Simulation summary

Formula	Case	Functional	Remark	Activation barrier (from the adsorbed state) [eV]	Transition-state energy (relative to the separated reactants) [eV]	Reverse barrier (from the adsorbed products) [eV]	Overall barrier (largest rise from any state to a later one, desorption included) [eV]
Si(100)-(2×1), with one H on each dimer atom	reaction Si-H* + Ru(EtCp)(dmpd) → Si-Ru(EtCp)* + Hdmpd (ligand exchange on a hydrogen-ended surface; dmpd = 2,4-dimethylpentadienyl), 1.18 nm² cell	HSE06-D3(BJ)//r2SCAN+rVV10 with a ωB97M-V cluster correction	not checked against measurements	1.62	0.93	1.62	1.73
α-cristobalite SiO$_{2}$(101) surface with a single-silanol density of 4.9 nm⁻²	reaction O-H* + Si(nPr)Cl3 → O-SiCl3* + C3H8 (first ligand exchange), cell cross-section 1.63 nm² parallel to the surface	RPBE//r2SCAN+rVV10	r2SCAN+rVV10 missed its lab check on barriers	2.25	2.60	3.18	2.60